We ran DFT-LDA on InGaTeS in Cm, no. 8 (Cm order with 50% unlike pairs) (remark: doubtful: it includes the strain energy of another functional's geometry) and found that its energy relative to the Pm ordering with 100% unlike pairs is 28.35 meV/atom.